3C-SiC, interstitial hydrogen, N↑ − N↓ equivalent to 1 μB at q = 0 and 0 μB at q = -1, higher-lying local minimum at q = 0 by HISS (remark: one charge is never the lowest (negative U); such values missed their lab check) → PL band width W(0 K) for electron capture by the 0 state 0.48 eV, luminescence band width at 0 K for capture of a hole by the defect with charge -1 0.49 eV
low quartz (SiO₂), substitutional phosphorus on the silicon site paired with an oxygen self-interstitial, N↑ − N↓ equivalent to 1 μB at q = 0 and 0 μB at q = -1, higher-lying local minimum at q = -1 by DFT-r2SCAN (remark: such values missed their lab check) → PL band width W(0 K) for electron capture by the 0 state 0.68 eV, luminescence band width at 0 K for capture of a hole by the defect with charge -1 0.63 eV
β-Ga2O3 in C2/m, Zr on Ga's site next to a vacancy of Ga, on the Ga site with 4 O neighbours at a mean 1.84 Å and the Ga site with 4 O neighbours at a mean 1.84 Å, net spin 1 μB at charge -1 and 0 μB at charge -2, in a metastable form at charge -1 by HISS (remark: it has rearranged away from the named sites; one charge is never the lowest (negative U); such values missed their lab check) → PL band width W(0 K) for electron capture by the -1 state 0.61 eV
zinc-blende BN, substitutional manganese on the boron site, N↑ − N↓ equivalent to 3 μB at q = +1 and 4 μB at q = 0, higher-lying local minimum at q = +1 by DD-r2SCAN (remark: such values missed their lab check) → luminescence band width at 0 K for capture of a hole by the defect with charge 0 0.53 eV
zircon-type HfSiO₄, substitutional cobalt on the hafnium site, total magnetization (μB): 4 for q = -1, 3 for q = -2 by DFT-HSE06 (remark: such values missed their lab check) → PL band width W(0 K) for electron capture by the -1 state 0.54 eV, luminescence band width at 0 K for capture of a hole by the defect with charge -2 0.52 eV
alpha-Al₂O₃ in R3̄c, interstitial molybdenum, total magnetization (μB): 1 for q = +1, 0 for q = 0 by DFT-r2SCAN (remark: such values missed their lab check) → luminescence band width at 0 K for capture of a hole by the defect with charge 0 0.74 eV
orthorhombic HfO₂ in Pca2₁, substitutional carbon on the oxygen site, O site with 3 Hf ligands, mean bond length 2.10 Å, net spin moment 1 μB when the charge is +1 and 0 μB when it is 0, metastable geometry at charge +1 by DFT-HSE06 (remark: such values missed their lab check) → PL band width W(0 K) for electron capture by the +1 state 0.49 eV, luminescence band width at 0 K for capture of a hole by the defect with charge 0 0.51 eV
beta-Si₃N₄ in P6₃/m, substitutional boron on the silicon site paired with substitutional carbon on the nitrogen site, N site with 3 Si ligands, mean bond length 1.74 Å, net spin moment 1 μB when the charge is -1 and 0 μB when it is -2, metastable geometry at charge -1 by DFT-r2SCAN (remark: the pair isn't bound at some charges; such values missed their lab check) → PL band width W(0 K) for electron capture by the -1 state 0.60 eV, luminescence band width at 0 K for capture of a hole by the defect with charge -2 0.61 eV